First-principles data

* hexagonal YHBrI [P6_3mc, No. 186]: r2SCAN+rVV10 volume 24.3 Å³ per atom
* Mg3Y6Al2In [Immm]: MS0 volume 25.3 Å³ per atom
* monoclinic Ca2AgInS4 [Cm, No. 8]: DFT-PBEsol volume 26.3 Å³ per atom
* orthorhombic Al3GaInN5 [Imm2, No. 44]: PET-OMat-S+D3(BJ) (machine-learned potential) E_f -0.74 eV atom⁻¹
* rhombohedral Al5P2As2Bi [R3m, No. 160]: DFT-r2SCAN (remark: without LO-TO splitting) highest Γ-point phonon frequency 441 cm⁻¹
* monoclinic ZrTiTe4 [C2/m, No. 12]: r2SCAN+D3(BJ) frequency of the lowest Γ-point optical mode (negative values denote imaginary frequencies) 55.24 cm⁻¹
* monoclinic TaNbMoSi6 [P2, No. 3]: PET-MAD-S 1.6 (machine-learned potential) (remark: without LO-TO splitting) highest Γ-point phonon frequency 410 cm⁻¹
* HfIr2Cu [I4/mmm], on the lattice of TaIr2Cu: DFT-r2SCAN average distance from each atom to its closest neighbor 2.692 Å, avg. NN distance at the Hf site (12 neighbors) 2.740 Å
* tetragonal CaAu2Ag2 [I4/mmm, No. 139]: DFT-HSE06 calculated VBM–CBM gap 0.00 eV
* tetragonal Ag2CdZrS4 [I-42m, No. 121]: DFT-PBEsol static dielectric constant κ 10.8
* Fe2Al [I4/mcm]: DFT-HSE06 density of states within about 0.2 eV of the Fermi energy 0.256 states/eV per atom, spin polarisation near the Fermi level -25.14 %, maximum atom-resolved spin moment 3.008 μB
* rhombohedral CaCdBr2 [R-3m, No. 166]: DFT-r2SCAN calculated minimum direct band gap 2.179 eV
* Ba2CaSnSe4 [P2/m]: DFT-PBEsol static dielectric constant κ 23.3
* orthorhombic BaCu3O4 [Cmmm, No. 65]: DFT-r2SCAN maximum atom-resolved spin moment 0.567 μB
* orthorhombic Ti6HfNb2In3 [Cmmm, No. 65], (001) in-plane biaxial strain of +2.4%, no out-of-plane cell relaxation: DFT-r2SCAN average distance from each atom to its closest neighbor 2.878 Å, minimum first-shell coordination distance d_min of Ti 2.827 Å, longest Ti bond length in the first coordination shell 3.560 Å
* tetragonal La4SnP [P4/mmm, No. 123]: DFT-PBEsol C33 77.42 GPa, C44 12.30 GPa, Drude ħω_p (rms average over x, y and z) 2.855 eV, ωp (basal plane) 2.943 eV, Drude plasma frequency for light polarized along c 2.668 eV, ⟨ρλ⟩ (orientational average) 20.87 10⁻¹⁶ Ω m²